First-principles data

## α-CaF2, ruthenium interstitial
r2SCAN with HSE06 band edges results
remark: a lower state may be missing; a charge may not be stable; a further charge may be stable
lower end of the stable charge-state range: -4 e

## ZnInGaO4 (R3m), boron replacing gallium
HSE06 results
lower end of the stable charge-state range: 0.00 e

## zinc-blende InP (F-43m), interstitial Si
DD-RSH-CAM results
remark: a lower state may be missing; the guest may have taken a host atom's site; a further charge may be stable; this method missed its lab check
lower end of the stable charge-state range: 0.00 e

## GaAl7N8 (Cm), hydrogen replacing nitrogen, an ordered alloy, on the 4b site with 3 Al + 1 Ga neighbours at a mean 1.90 Å
HSE06 results
remark: a charge may not be stable
lower end of the stable charge-state range: -2 e

## zinc blende CdS (F-43m), carbon replacing sulfur
r2SCAN with HSE06 band edges results
remark: a further charge may be stable; a charge may not be stable
lower end of the stable charge-state range: -2 e

## HfZrO4 (P21), fluorine interstitial, an ordered alloy
r2SCAN with HSE06 band edges results
remark: a lower state may be missing
lower end of the stable charge-state range: -1 e

## GaP, zinc interstitial
DD-RSH-CAM results
remark: a lower state may be missing; the guest may have taken a host atom's site; a further charge may be stable; this method missed its lab check
lower end of the stable charge-state range: 0.00 e

## wurtzite BeO (P63mc), copper interstitial
r2SCAN with HSE06 band edges results
remark: a lower state may be missing; the carriers may be the host's own; a further charge may be stable
lower end of the stable charge-state range: -1 e

## rutile SnO2, lanthanum replacing tin
HSE06 results
remark: a lower state may be missing; a further charge may be stable; not checked against measurements
lower end of the stable charge-state range: -1 e

## m-ZrO2, iridium replacing zirconium
r2SCAN with HSE06 band edges results
lower end of the stable charge-state range: -3 e

## cristobalite-like GeSe2 (I-42d), nitrogen replacing selenium
DD-RSH-CAM results
remark: a lower state may be missing; a further charge may be stable; this method missed its lab check
lower end of the stable charge-state range: -1 e

## 4H-SiC, tungsten replacing silicon, on the 2a site with 4 C neighbours at a mean 1.88 Å
DD-RSH-CAM results
remark: a charge may not be stable
lower end of the stable charge-state range: -1 e

## Si, substitutional bromine
r2SCAN with HSE06 band edges results
lower end of the stable charge-state range: 0.00 e

## hexagonal La2O3 (P-3m1), Er on La's site
DD-RSH-CAM results
remark: a further charge may be stable
lower end of the stable charge-state range: -1 e

## Al7BN8 (Cm), interstitial Mg, an ordered alloy
r2SCAN with HSE06 band edges results
remark: a lower state may be missing; the guest may have taken a host atom's site; the carriers may be the host's own; a further charge may be stable
lower end of the stable charge-state range: 0.00 e

## α-Si3N4, tantalum replacing silicon, on the 6c site with 4 N neighbours at a mean 1.74 Å
r2SCAN with HSE06 band edges results
remark: a charge may not be stable; the carriers may be the host's own; a further charge may be stable; this method missed its lab check
lower end of the stable charge-state range: -4 e

## CdI2-type HfS2, tin replacing sulfur
HSE06 results
remark: a further charge may be stable; a charge may not be stable
lower end of the stable charge-state range: -1 e

## α-As2Te3 (C2/m), magnesium interstitial
DD-RSH-CAM results
remark: a further charge may be stable; a lower state may be missing; the guest may have taken a host atom's site; this method missed its lab check
lower end of the stable charge-state range: 0.00 e

## monoclinic Ga2O3, iron replacing gallium, on the 4i site with 6 O neighbours at a mean 2.00 Å
DD-RSH-CAM results
remark: a further charge may be stable; this method missed its lab check
lower end of the stable charge-state range: -1 e

## AlN, manganese interstitial
r2SCAN with HSE06 band edges results
remark: a lower state may be missing; a further charge may be stable
lower end of the stable charge-state range: -1 e

## sellaite (MgF2), sulfur replacing fluorine
DD-RSH-CAM results
remark: a further charge may be stable; this method missed its lab check
lower end of the stable charge-state range: -1 e

## Pb2ZrTiO6 (R3m), molybdenum replacing lead, on the 3a site with 9 O neighbours at a mean 2.77 Å
HSE06 results
remark: a lower state may be missing; the carriers may be the host's own; a charge may not be stable; a further charge may be stable
lower end of the stable charge-state range: -4 e

## InAl7N8 (Cm), cobalt interstitial, an ordered alloy
HSE06 results
remark: a lower state may be missing; a charge may not be stable; this method missed its lab check
lower end of the stable charge-state range: -1 e

## AlSb (F-43m), interstitial Mg
DD-RSH-CAM results
remark: a lower state may be missing; the guest may have taken a host atom's site; a further charge may be stable; this method missed its lab check
lower end of the stable charge-state range: 0.00 e